DFT results

At the r²SCAN + Boltzmann transport with a constant mean free path level, Cu₇Cd₄As in No. 58 (structure optimized with r2SCAN, axes chosen so that b > a > c) (remark: this method missed its lab check; the bands' parts of the mean Hall coefficient nearly cancel, so unequal scattering could change even its sign) shows an apparent carrier density from the size of the mean Hall coefficient at 295 K of 11.4 ×10²² cm⁻³ and a Hall mobility at 295 K per nm of mean free path of 0.318 cm²/(V s).

According to r²SCAN with spin–orbit coupling + Boltzmann transport with a constant mean free path, Nb5Ga3 in I4/mcm (r2SCAN structure) (remark: the same calculation in r2SCAN missed its lab check; may not be converged; so anisotropic that a polycrystal's value can lie far from the mean) has an apparent carrier density from the size of the mean Hall coefficient at 295 K of 7.85 ×10²² cm⁻³ and a Hall mobility at 295 K per nm of mean free path of 0.354 cm²/(V s).

According to LAK + Boltzmann transport with a constant mean free path, AuCu3-type LuGa₃ (r²SCAN geometry) (remark: the same calculation in r2SCAN missed its lab check) has an apparent carrier density from the size of the mean Hall coefficient at 295 K of 8.60 ×10²² cm⁻³ and a Hall mobility at 295 K per nm of mean free path of 0.787 cm²/(V s).

At the HSE06 + Boltzmann transport with a constant mean free path level, Ni₂Zn₃Ge in No. 227 (r²SCAN geometry) (remark: the same calculation in r2SCAN missed its lab check) shows an apparent carrier density from the size of the mean Hall coefficient at 295 K of 2.91 ×10²² cm⁻³ and a Hall mobility at 295 K per nm of mean free path of 1.62 cm²/(V s).

According to LAK + Boltzmann transport with a constant mean free path, Sc₂RuIn in No. 123 (r²SCAN geometry) (remark: the same calculation in r2SCAN missed its lab check) has an apparent carrier density from the size of the mean Hall coefficient at 295 K of 1.25 ×10²² cm⁻³ and a Hall mobility at 295 K per nm of mean free path of 2.67 cm²/(V s).

According to LAK + Boltzmann transport with a constant mean free path, Zr₅Sn₃P in No. 193 (r²SCAN geometry) (remark: the same calculation in r2SCAN missed its lab check) has an apparent carrier density from the size of the mean Hall coefficient at 295 K of 1.06 ×10²² cm⁻³ and a Hall mobility at 295 K per nm of mean free path of 2.37 cm²/(V s).

According to r²SCAN with spin–orbit coupling + Boltzmann transport with a constant mean free path, Pt5HgP in P4/mmm (r2SCAN structure) (remark: the same calculation in r2SCAN missed its lab check) has an apparent carrier density from the size of the mean Hall coefficient at 295 K of 1.42 ×10²² cm⁻³ and a Hall mobility at 295 K per nm of mean free path of 2.56 cm²/(V s).

At the LAK + Boltzmann transport with a constant mean free path level, LuNiC₂ in No. 38 (crystal structure from r²SCAN, cell edges a, b, c in order of increasing length) (remark: the same calculation in r2SCAN missed its lab check; the lattice has imaginary phonons at 295 K in one or more functionals; so anisotropic that a polycrystal's value can lie far from the mean) shows an apparent carrier density from the size of the mean Hall coefficient at 295 K of 0.708 ×10²² cm⁻³ and a Hall mobility at 295 K per nm of mean free path of 4.15 cm²/(V s).

According to HSE06 + Boltzmann transport with a constant mean free path, Li4RhH5 in I4/mmm (r2SCAN structure) (remark: the same calculation in r2SCAN missed its lab check) has an apparent carrier density from the size of the mean Hall coefficient at 295 K of 2.90 ×10²² cm⁻³ and a Hall mobility at 295 K per nm of mean free path of 1.10 cm²/(V s).

At the r²SCAN with spin–orbit coupling + Boltzmann transport with a constant mean free path level, T2-Mo₅SiB₂ (r²SCAN geometry) (remark: the same calculation in r2SCAN missed its lab check) shows an apparent carrier density from the size of the mean Hall coefficient at 295 K of 14.0 ×10²² cm⁻³ and a Hall mobility at 295 K per nm of mean free path of 0.423 cm²/(V s).

According to PBEsol + Boltzmann transport with a constant mean free path, PbTaSe2 in P-6m2 (r2SCAN structure) (remark: the same calculation in r2SCAN missed its lab check; the lattice has imaginary phonons at 295 K in one or more functionals; so anisotropic that a polycrystal's value can lie far from the mean) has an apparent carrier density from the size of the mean Hall coefficient at 295 K of 1.37 ×10²² cm⁻³ and a Hall mobility at 295 K per nm of mean free path of 2.33 cm²/(V s).

According to PBEsol + Boltzmann transport with a constant mean free path, Nb₅Ge₃B in No. 193 (r²SCAN geometry) (remark: the same calculation in r2SCAN missed its lab check) has an apparent carrier density from the size of the mean Hall coefficient at 295 K of 20.9 ×10²² cm⁻³ and a Hall mobility at 295 K per nm of mean free path of 0.188 cm²/(V s).

According to PBEsol + Boltzmann transport with a constant mean free path, AuTe₂I in No. 51 (r²SCAN geometry, b < c < a setting) (remark: the same calculation in r2SCAN missed its lab check; without dispersion, so weakly bound layers or chains may lie too far apart; its Fermi surface is small, so slight doping could change this greatly; so anisotropic that a polycrystal's value can lie far from the mean) has an apparent carrier density from the size of the mean Hall coefficient at 295 K of 0.0696 ×10²² cm⁻³ and a Hall mobility at 295 K per nm of mean free path of 5.25 cm²/(V s).

At the r²SCAN with spin–orbit coupling + Boltzmann transport with a constant mean free path level, B2 PdAl in Pm-3m (r2SCAN structure) (remark: the same calculation in r2SCAN missed its lab check) shows an apparent carrier density from the size of the mean Hall coefficient at 295 K of 9.62 ×10²² cm⁻³ and a Hall mobility at 295 K per nm of mean free path of 0.795 cm²/(V s).

According to HSE06 + Boltzmann transport with a constant mean free path, A15 Mo₃Os (r²SCAN geometry) (remark: the same calculation in r2SCAN missed its lab check; the mean Hall coefficient's sign depends on the scattering that is assumed) has an apparent carrier density from the size of the mean Hall coefficient at 295 K of 17.2 ×10²² cm⁻³ and a Hall mobility at 295 K per nm of mean free path of 0.418 cm²/(V s).

According to r²SCAN + Boltzmann transport with a constant mean free path, alpha-Al₃Y (r²SCAN geometry) (remark: this method missed its lab check; so anisotropic that a polycrystal's value can lie far from the mean) has an apparent carrier density from the size of the mean Hall coefficient at 295 K of 3.67 ×10²² cm⁻³ and a Hall mobility at 295 K per nm of mean free path of 0.945 cm²/(V s).

According to PBEsol + Boltzmann transport with a constant mean free path, Li₂AgPb in No. 216 (r²SCAN geometry) (remark: the same calculation in r2SCAN missed its lab check) has an apparent carrier density from the size of the mean Hall coefficient at 295 K of 2.67 ×10²² cm⁻³ and a Hall mobility at 295 K per nm of mean free path of 1.81 cm²/(V s).

According to r²SCAN with spin–orbit coupling + Boltzmann transport with a constant mean free path, Au₃Zn in No. 64 (structure relaxed with r2SCAN, axes chosen so that a > b > c) (remark: the same calculation in r2SCAN missed its lab check) has an apparent carrier density from the size of the mean Hall coefficient at 295 K of 1.35 ×10²² cm⁻³ and a Hall mobility at 295 K per nm of mean free path of 2.28 cm²/(V s).

According to LAK + Boltzmann transport with a constant mean free path, NiAs-type PtSb in P63/mmc (r2SCAN structure) (remark: the same calculation in r2SCAN missed its lab check) has an apparent carrier density from the size of the mean Hall coefficient at 295 K of 4.00 ×10²² cm⁻³ and a Hall mobility at 295 K per nm of mean free path of 1.37 cm²/(V s).

According to PBEsol + Boltzmann transport with a constant mean free path, BaPd₂P₄ in No. 139 (r²SCAN geometry) (remark: the same calculation in r2SCAN missed its lab check) has an apparent carrier density from the size of the mean Hall coefficient at 295 K of 0.630 ×10²² cm⁻³ and a Hall mobility at 295 K per nm of mean free path of 3.40 cm²/(V s).

According to r²SCAN + Boltzmann transport with a constant mean free path, BaNi2Ge2 in I4/mmm (r2SCAN structure) (remark: this method missed its lab check; so anisotropic that a polycrystal's value can lie far from the mean) has an apparent carrier density from the size of the mean Hall coefficient at 295 K of 4.58 ×10²² cm⁻³ and a Hall mobility at 295 K per nm of mean free path of 0.999 cm²/(V s).

According to LAK + Boltzmann transport with a constant mean free path, LuCu₄Al₈ in No. 139 (r²SCAN geometry) (remark: the same calculation in r2SCAN missed its lab check) has an apparent carrier density from the size of the mean Hall coefficient at 295 K of 6.39 ×10²² cm⁻³ and a Hall mobility at 295 K per nm of mean free path of 0.566 cm²/(V s).

According to r²SCAN with spin–orbit coupling + Boltzmann transport with a constant mean free path, pyrite-type RhSe₂ (r²SCAN geometry) (remark: the same calculation in r2SCAN missed its lab check) has an apparent carrier density from the size of the mean Hall coefficient at 295 K of 2.78 ×10²² cm⁻³ and a Hall mobility at 295 K per nm of mean free path of 1.83 cm²/(V s).

According to LAK + Boltzmann transport with a constant mean free path, LuAuAl in P-62m (r2SCAN structure) (remark: the same calculation in r2SCAN missed its lab check; so anisotropic that a polycrystal's value can lie far from the mean) has an apparent carrier density from the size of the mean Hall coefficient at 295 K of 1.46 ×10²² cm⁻³ and a Hall mobility at 295 K per nm of mean free path of 2.67 cm²/(V s).

At the HSE06 + Boltzmann transport with a constant mean free path level, SrHg₂ in No. 74 (crystal structure from r²SCAN, cell edges a, b, c in order of increasing length) (remark: the same calculation in r2SCAN missed its lab check) shows an apparent carrier density from the size of the mean Hall coefficient at 295 K of 2.04 ×10²² cm⁻³ and a Hall mobility at 295 K per nm of mean free path of 1.68 cm²/(V s).

At the PBEsol + Boltzmann transport with a constant mean free path level, Ti₅CuSb₃ in No. 193 (r²SCAN geometry) (remark: the same calculation in r2SCAN missed its lab check; so anisotropic that a polycrystal's value can lie far from the mean) shows an apparent carrier density from the size of the mean Hall coefficient at 295 K of 2.44 ×10²² cm⁻³ and a Hall mobility at 295 K per nm of mean free path of 1.16 cm²/(V s).

At the HSE06 + Boltzmann transport with a constant mean free path level, C14 LaOs₂ (r²SCAN geometry) (remark: the same calculation in r2SCAN missed its lab check) shows an apparent carrier density from the size of the mean Hall coefficient at 295 K of 12.3 ×10²² cm⁻³ and a Hall mobility at 295 K per nm of mean free path of 0.367 cm²/(V s).

At the LAK + Boltzmann transport with a constant mean free path level, SrCu in No. 194 (r²SCAN geometry) (remark: the same calculation in r2SCAN missed its lab check; without dispersion, so weakly bound layers or chains may lie too far apart) shows an apparent carrier density from the size of the mean Hall coefficient at 295 K of 3.77 ×10²² cm⁻³ and a Hall mobility at 295 K per nm of mean free path of 0.834 cm²/(V s).

At the PBEsol + Boltzmann transport with a constant mean free path level, LaIr₃B₂ in No. 191 (r²SCAN geometry) (remark: the same calculation in r2SCAN missed its lab check; so anisotropic that a polycrystal's value can lie far from the mean) shows an apparent carrier density from the size of the mean Hall coefficient at 295 K of 2.25 ×10²² cm⁻³ and a Hall mobility at 295 K per nm of mean free path of 1.73 cm²/(V s).

At the r²SCAN + Boltzmann transport with a constant mean free path level, AuCu3-type ScPd₃ (r²SCAN geometry) (remark: this method missed its lab check) shows an apparent carrier density from the size of the mean Hall coefficient at 295 K of 2.19 ×10²² cm⁻³ and a Hall mobility at 295 K per nm of mean free path of 2.39 cm²/(V s).

At the HSE06 + Boltzmann transport with a constant mean free path level, SrPdTl₂ in No. 63 (r2SCAN-relaxed structure, a < c < b) (remark: the same calculation in r2SCAN missed its lab check) shows an apparent carrier density from the size of the mean Hall coefficient at 295 K of 4.95 ×10²² cm⁻³ and a Hall mobility at 295 K per nm of mean free path of 0.789 cm²/(V s).

According to r²SCAN with spin–orbit coupling + Boltzmann transport with a constant mean free path, IrCuAl₂ in No. 67 (r2SCAN-relaxed structure, a < c < b) (remark: the same calculation in r2SCAN missed its lab check; so anisotropic that a polycrystal's value can lie far from the mean) has an apparent carrier density from the size of the mean Hall coefficient at 295 K of 2.60 ×10²² cm⁻³ and a Hall mobility at 295 K per nm of mean free path of 0.323 cm²/(V s).